We ran HSE06 + Boltzmann transport with a constant mean free path on ordered Na₀.₅Li₂.₅Sn₂ (R3m) (after r2SCAN structural relaxation) (remark: the same calculation in r2SCAN missed its lab check) and found that its ordinary R_H (B ∥ a, B → 0, 295 K) is -13.3 ×10⁻¹⁰ m³/C, its ordinary Hall resistivity per unit field ρ_H/B at 295 K for weak B along c (negative for electron-like conduction) is -4.43 ×10⁻¹⁰ m³/C and its orientationally averaged weak-field ordinary Hall coefficient at 295 K is -10.3 ×10⁻¹⁰ m³/C.
When rock-salt TiC (Fm-3m) (r2SCAN structure) is calculated with LAK + Boltzmann transport with a constant mean free path (remark: the same calculation in r2SCAN missed its lab check; the mean Hall coefficient's sign depends on the scattering that is assumed), the ordinary Hall coefficient R_0 in the weak-field limit at 295 K (negative for electron-like carriers) is -3.81 ×10⁻¹⁰ m³/C.
We ran LAK + Boltzmann transport with a constant relaxation time on MoSi2-type Au₂Al (after r2SCAN structural relaxation) (remark: the same calculation in r2SCAN missed its lab check on Hall coefficients for a constant mean free path; the lattice has imaginary phonons at 295 K in one or more functionals) and found that its ordinary R_H (B ∥ a, B → 0, 295 K) is 0.538 ×10⁻¹⁰ m³/C, its ordinary Hall resistivity per unit field ρ_H/B at 295 K for weak B along c (negative for electron-like conduction) is 0.281 ×10⁻¹⁰ m³/C and its orientationally averaged weak-field ordinary Hall coefficient at 295 K is 0.452 ×10⁻¹⁰ m³/C.
We ran PBEsol + Boltzmann transport with a constant relaxation time on HfMo₂ (P6₃/mmc) (after r2SCAN structural relaxation) (remark: the same calculation in r2SCAN missed its lab check on Hall coefficients for a constant mean free path) and found that its ordinary R_H (B ∥ a, B → 0, 295 K) is -0.295 ×10⁻¹⁰ m³/C, its ordinary Hall resistivity per unit field ρ_H/B at 295 K for weak B along c (negative for electron-like conduction) is 5.31 ×10⁻¹⁰ m³/C and its orientationally averaged weak-field ordinary Hall coefficient at 295 K is 1.57 ×10⁻¹⁰ m³/C.
When antiperovskite Sc3InC (Pm-3m) (r2SCAN structure) is calculated with r²SCAN with spin–orbit coupling + Boltzmann transport with a constant relaxation time (remark: the same calculation in r2SCAN missed its lab check on Hall coefficients for a constant mean free path; its Fermi surface is small, so slight doping could change this greatly), the ordinary Hall coefficient R_0 in the weak-field limit at 295 K (negative for electron-like carriers) is -177 ×10⁻¹⁰ m³/C.
When Mg4Rh7As6 (Im-3m) (r2SCAN structure) is calculated with r²SCAN with spin–orbit coupling + Boltzmann transport with a constant relaxation time (remark: the same calculation in r2SCAN missed its lab check on Hall coefficients for a constant mean free path), the ordinary Hall coefficient R_0 in the weak-field limit at 295 K (negative for electron-like carriers) is 5.62 ×10⁻¹⁰ m³/C.
When Ta₃Ga₂ (P4/mbm) (after r2SCAN structural relaxation) is calculated with LAK + Boltzmann transport with a constant mean free path (remark: the same calculation in r2SCAN missed its lab check; so anisotropic that a polycrystal's value can lie far from the mean), the ordinary R_H (B ∥ a, B → 0, 295 K) is 4.83 ×10⁻¹⁰ m³/C, the ordinary Hall resistivity per unit field ρ_H/B at 295 K for weak B along c (negative for electron-like conduction) is -1.97 ×10⁻¹⁰ m³/C and the orientationally averaged weak-field ordinary Hall coefficient at 295 K is 2.56 ×10⁻¹⁰ m³/C.
When Lu₂Ni₂In (Cmmm) (relaxed using the r2SCAN functional, c the shortest axis and b the longest) is calculated with HSE06 + Boltzmann transport with a constant mean free path (remark: the same calculation in r2SCAN missed its lab check; a component's sign depends on the scattering that is assumed; so anisotropic that a polycrystal's value can lie far from the mean), the ordinary R_H (B ∥ a, B → 0, 295 K) is -3.41 ×10⁻¹⁰ m³/C, the ordinary low-field Hall coefficient R_H for B ∥ b at 295 K (negative for electrons) is -0.199 ×10⁻¹⁰ m³/C, the ordinary Hall resistivity per unit field ρ_H/B at 295 K for weak B along c (negative for electron-like conduction) is -0.351 ×10⁻¹⁰ m³/C and the orientationally averaged weak-field ordinary Hall coefficient at 295 K is -1.32 ×10⁻¹⁰ m³/C.
We ran r²SCAN + Boltzmann transport with a constant mean free path on Cu7Cd4As (Pnnm) (r2SCAN structure, axes c < a < b) (remark: this method missed its lab check; a component's sign depends on the scattering that is assumed; the bands' parts of the mean Hall coefficient nearly cancel, so unequal scattering could change even its sign) and found that its ordinary R_H (B ∥ a, B → 0, 295 K) is 0.170 ×10⁻¹⁰ m³/C, its ordinary low-field Hall coefficient R_H for B ∥ b at 295 K (negative for electrons) is -0.173 ×10⁻¹⁰ m³/C, its ordinary Hall resistivity per unit field ρ_H/B at 295 K for weak B along c (negative for electron-like conduction) is 1.65 ×10⁻¹⁰ m³/C and its orientationally averaged weak-field ordinary Hall coefficient at 295 K is 0.548 ×10⁻¹⁰ m³/C.
We ran HSE06 + Boltzmann transport with a constant relaxation time on CaNi₁₂B₆ (R3̄m) (after r2SCAN structural relaxation) (remark: the same calculation in r2SCAN missed its lab check on Hall coefficients for a constant mean free path) and found that its ordinary R_H (B ∥ a, B → 0, 295 K) is 0.104 ×10⁻¹⁰ m³/C, its ordinary Hall resistivity per unit field ρ_H/B at 295 K for weak B along c (negative for electron-like conduction) is 0.300 ×10⁻¹⁰ m³/C and its orientationally averaged weak-field ordinary Hall coefficient at 295 K is 0.170 ×10⁻¹⁰ m³/C.
We ran RPBE + Boltzmann transport with electron-phonon scattering on LiIr (P6̄m2) (remark: the same calculation in r2SCAN missed its lab check on Hall coefficients for a constant mean free path; so anisotropic that a polycrystal's value can lie far from the mean; may not be converged) and found that its ordinary R_H (B ∥ a, B → 0, 295 K) is 2.31 ×10⁻¹⁰ m³/C, its ordinary Hall resistivity per unit field ρ_H/B at 295 K for weak B along c (negative for electron-like conduction) is 2.35 ×10⁻¹⁰ m³/C and its orientationally averaged weak-field ordinary Hall coefficient at 295 K is 2.32 ×10⁻¹⁰ m³/C.
We ran PBEsol + Boltzmann transport with a constant relaxation time on SrRh₂Ge₂ (I4/mmm) (after r2SCAN structural relaxation) (remark: the same calculation in r2SCAN missed its lab check on Hall coefficients for a constant mean free path; the mean Hall coefficient's sign depends on the scattering that is assumed) and found that its ordinary R_H (B ∥ a, B → 0, 295 K) is 4.72 ×10⁻¹⁰ m³/C, its ordinary Hall resistivity per unit field ρ_H/B at 295 K for weak B along c (negative for electron-like conduction) is -4.45 ×10⁻¹⁰ m³/C and its orientationally averaged weak-field ordinary Hall coefficient at 295 K is 1.66 ×10⁻¹⁰ m³/C.
We ran LAK + Boltzmann transport with a constant mean free path on Zr₄CuP (P4/mcc) (after r2SCAN structural relaxation) (remark: the same calculation in r2SCAN missed its lab check) and found that its ordinary R_H (B ∥ a, B → 0, 295 K) is 1.70 ×10⁻¹⁰ m³/C, its ordinary Hall resistivity per unit field ρ_H/B at 295 K for weak B along c (negative for electron-like conduction) is 0.265 ×10⁻¹⁰ m³/C and its orientationally averaged weak-field ordinary Hall coefficient at 295 K is 1.22 ×10⁻¹⁰ m³/C.
We ran r²SCAN with spin–orbit coupling + Boltzmann transport with a constant relaxation time on Pd₅TlP (P4/mmm) (after r2SCAN structural relaxation) (remark: the same calculation in r2SCAN missed its lab check on Hall coefficients for a constant mean free path; the mean Hall coefficient's sign depends on the scattering that is assumed) and found that its ordinary R_H (B ∥ a, B → 0, 295 K) is 1.35 ×10⁻¹⁰ m³/C, its ordinary Hall resistivity per unit field ρ_H/B at 295 K for weak B along c (negative for electron-like conduction) is 3.19 ×10⁻¹⁰ m³/C and its orientationally averaged weak-field ordinary Hall coefficient at 295 K is 1.96 ×10⁻¹⁰ m³/C.
We ran r²SCAN with spin–orbit coupling + Boltzmann transport with a constant mean free path on LaNi₂Si₂ (I4/mmm) (after r2SCAN structural relaxation) (remark: the same calculation in r2SCAN missed its lab check) and found that its ordinary R_H (B ∥ a, B → 0, 295 K) is 1.61 ×10⁻¹⁰ m³/C, its ordinary Hall resistivity per unit field ρ_H/B at 295 K for weak B along c (negative for electron-like conduction) is -1.38 ×10⁻¹⁰ m³/C and its orientationally averaged weak-field ordinary Hall coefficient at 295 K is 0.614 ×10⁻¹⁰ m³/C.
We ran PBEsol + Boltzmann transport with a constant mean free path on rock-salt lutetium bismuthide (after r2SCAN structural relaxation) (remark: the same calculation in r2SCAN missed its lab check; without dispersion, so weakly bound layers or chains may lie too far apart; the mean Hall coefficient's sign depends on the scattering that is assumed) and found that its ordinary Hall coefficient R_0 in the weak-field limit at 295 K (negative for electron-like carriers) is -6.70 ×10⁻¹⁰ m³/C.
When beta1-NiZn is calculated with r²SCAN + Boltzmann transport with electron-phonon scattering (remark: this method missed its lab check on Hall coefficients for a constant mean free path; so anisotropic that a polycrystal's value can lie far from the mean), the ordinary R_H (B ∥ a, B → 0, 295 K) is -0.345 ×10⁻¹⁰ m³/C, the ordinary Hall resistivity per unit field ρ_H/B at 295 K for weak B along c (negative for electron-like conduction) is 1.20 ×10⁻¹⁰ m³/C, the orientationally averaged weak-field ordinary Hall coefficient at 295 K is 0.170 ×10⁻¹⁰ m³/C and the μ_Hall (295 K, e-ph scattering only, from direction-averaged quantities) is 4.6 cm²/Vs.
When NbSe3 (P21/m) (r2SCAN structure, axes b < a < c) is calculated with HSE06 + Boltzmann transport with a constant mean free path (remark: the same calculation in r2SCAN missed its lab check; without dispersion, so weakly bound layers or chains may lie too far apart; so anisotropic that a polycrystal's value can lie far from the mean; numerically unsure, as it hardly conducts in one direction), the orientationally averaged weak-field ordinary Hall coefficient at 295 K is -67.0 ×10⁻¹⁰ m³/C.
When h-Al₂Ti (crystal structure from r2SCAN, cell edges a, c, b in order of increasing length) is calculated with HSE06 + Boltzmann transport with a constant mean free path (remark: the same calculation in r2SCAN missed its lab check), the ordinary R_H (B ∥ a, B → 0, 295 K) is 1.72 ×10⁻¹⁰ m³/C, the ordinary low-field Hall coefficient R_H for B ∥ b at 295 K (negative for electrons) is 4.87 ×10⁻¹⁰ m³/C, the ordinary Hall resistivity per unit field ρ_H/B at 295 K for weak B along c (negative for electron-like conduction) is 2.53 ×10⁻¹⁰ m³/C and the orientationally averaged weak-field ordinary Hall coefficient at 295 K is 3.04 ×10⁻¹⁰ m³/C.
When YCo2B2 (I4/mmm) (r2SCAN structure) is calculated with HSE06 + Boltzmann transport with a constant mean free path (remark: the same calculation in r2SCAN missed its lab check), the ordinary R_H (B ∥ a, B → 0, 295 K) is 1.76 ×10⁻¹⁰ m³/C, the ordinary Hall resistivity per unit field ρ_H/B at 295 K for weak B along c (negative for electron-like conduction) is 2.11 ×10⁻¹⁰ m³/C and the orientationally averaged weak-field ordinary Hall coefficient at 295 K is 1.88 ×10⁻¹⁰ m³/C.
We ran LAK + Boltzmann transport with a constant mean free path on TiIrSi (Pnma) (after r2SCAN structural relaxation, unit cell with b < a < c) (remark: the same calculation in r2SCAN missed its lab check; a component's sign depends on the scattering that is assumed) and found that its ordinary R_H (B ∥ a, B → 0, 295 K) is -1.58 ×10⁻¹⁰ m³/C, its ordinary low-field Hall coefficient R_H for B ∥ b at 295 K (negative for electrons) is 0.447 ×10⁻¹⁰ m³/C, its ordinary Hall resistivity per unit field ρ_H/B at 295 K for weak B along c (negative for electron-like conduction) is -0.453 ×10⁻¹⁰ m³/C and its orientationally averaged weak-field ordinary Hall coefficient at 295 K is -0.528 ×10⁻¹⁰ m³/C.
When LiCaSn (P6̄m2) (after r2SCAN structural relaxation) is calculated with PBEsol + Boltzmann transport with a constant relaxation time (remark: the same calculation in r2SCAN missed its lab check on Hall coefficients for a constant mean free path), the ordinary R_H (B ∥ a, B → 0, 295 K) is 20.0 ×10⁻¹⁰ m³/C, the ordinary Hall resistivity per unit field ρ_H/B at 295 K for weak B along c (negative for electron-like conduction) is 16.0 ×10⁻¹⁰ m³/C and the orientationally averaged weak-field ordinary Hall coefficient at 295 K is 18.7 ×10⁻¹⁰ m³/C.
We ran r²SCAN + Boltzmann transport with a constant relaxation time on NiAs-type IrSn (P6₃/mmc) (after r2SCAN structural relaxation) (remark: this method missed its lab check on Hall coefficients for a constant mean free path; a component's sign depends on the scattering that is assumed) and found that its ordinary R_H (B ∥ a, B → 0, 295 K) is -0.626 ×10⁻¹⁰ m³/C, its ordinary Hall resistivity per unit field ρ_H/B at 295 K for weak B along c (negative for electron-like conduction) is -0.630 ×10⁻¹⁰ m³/C and its orientationally averaged weak-field ordinary Hall coefficient at 295 K is -0.627 ×10⁻¹⁰ m³/C.
We ran PBEsol + Boltzmann transport with a constant relaxation time on L21 YPd₂In (after r2SCAN structural relaxation) (remark: the same calculation in r2SCAN missed its lab check on Hall coefficients for a constant mean free path; the lattice has imaginary phonons at 295 K in one or more functionals; the mean Hall coefficient's sign depends on the scattering that is assumed) and found that its ordinary Hall coefficient R_0 in the weak-field limit at 295 K (negative for electron-like carriers) is -0.027 ×10⁻¹⁰ m³/C.